First-principles data

4H-silicon carbide, interstitial Cr atom (Crᵢ), 4H polytype, charge +1, 1 unpaired electron, no free-carrier scattering, averaged over directions / r2SCAN + T-matrix and Boltzmann transport (remark: this method missed its lab check on dopants that give free carriers; the defect's scattering is probably a little low; leaves out scattering by the defect's spin or reorientation) / κL at 300 K with 1 × 10¹⁷ defects/cm³ 428 W m-1 K-1 / κ_lat(300 K) at a defect concentration of 1×10¹⁸ cm⁻³ 422 W m-1 K-1 / phonon contribution to the thermal conductivity at 300 K with 1 × 10¹⁹ defects per cm³ 374 W m-1 K-1 / lattice heat conductivity for 1 × 10²⁰ defects per cubic centimetre at 300 K 225 W m-1 K-1 / κ_lat(300 K) at a defect concentration of 1×10²¹ cm⁻³ 91.0 W m-1 K-1
ZnInGaO4 [R3m], interstitial As, ordered model, charge +3, no free-carrier scattering, 1e20 defects/cm³, averaged over directions / PBEsol (partly with r2SCAN force constants) + T-matrix and Boltzmann transport (remark: the same calculation in r2SCAN missed its lab check on dopants that give free carriers; the defect's scattering is probably a little low; the real, disordered material conducts heat much less well; rough, as an atom is too loosely held to be harmonic) / lattice thermal conductivity (T = 300 K, boundary mean free path Λb = 20 nm) 3.89 W m-1 K-1 / lattice thermal conductivity (T = 300 K, boundary mean free path Λb = 100 nm) 5.69 W m-1 K-1 / lattice thermal conductivity (T = 300 K, boundary mean free path Λb = 1000 nm) 8.17 W m-1 K-1
alpha-gallium(III) oxide [R3̄c], interstitial Zn atom (Znᵢ), charge +2, no free-carrier scattering, 1e20 defects/cm³, averaged over directions / HSE06 (partly with r2SCAN force constants) + T-matrix and Boltzmann transport (remark: the same calculation in r2SCAN missed its lab check on dopants that give free carriers; the defect's scattering is probably a little low) / lattice thermal conductivity (T = 300 K, boundary mean free path Λb = 20 nm) 4.86 W m-1 K-1 / lattice thermal conductivity (T = 300 K, boundary mean free path Λb = 100 nm) 6.96 W m-1 K-1 / lattice thermal conductivity (T = 300 K, boundary mean free path Λb = 1000 nm) 9.92 W m-1 K-1